Calculated properties

Crystal	System	Method	Remark	Result
amorphous indium gallium oxide with an atomic In:Ga ratio of 1:5	O atom (bonded to 3 Ga; 3.21 Å from the defect) at an O vacancy with two H 4.2 and 7.2 Å away (charge +2; as one H on metal and a hydroxyl; the missing O was bonded to 3 Ga; the metals nearest to the vacant site are Ga at 1.9 Å, Ga at 2.2 Å, Ga at 2.3 Å, Ga at 3.0 Å and Ga at 3.0 Å)	HSE06 on r²SCAN geometries	such values missed their lab check; a learned potential made the glass	¹⁷O quadrupole coupling C_Q (eQV_zz/h) 4.41 MHz
non-crystalline In–Ga–Zn oxide with [In]:[Ga]:[Zn] = 3:2:1	O atom (bonded to 2 In and 1 Ga at 1.84 to 2.20 Å), defect-free, quenched sample 3	HSE06 on r²SCAN geometries	such values missed their lab check; a learned potential made the glass	¹⁷O quadrupole coupling C_Q (eQV_zz/h) 5.97 MHz
non-crystalline In–Ga–Zn oxide with [In]:[Ga]:[Zn] = 2:3:1	O atom (bonded to 2 In and 1 Ga; 2.67 Å from the defect) at an O vacancy holding one H (charge +1; as H on metal; the missing O was bonded to 2 Ga and 1 Zn; nearest metals Ga at 1.7 Å, Ga at 1.7 Å, Zn at 2.6 Å, Ga at 3.5 Å and Zn at 3.5 Å)	r²SCAN	such values missed their lab check; a learned potential made the glass; includes a lasting rearrangement of the glass	¹⁷O quadrupole coupling C_Q (eQV_zz/h) 2.54 MHz; η (EFG) 0.09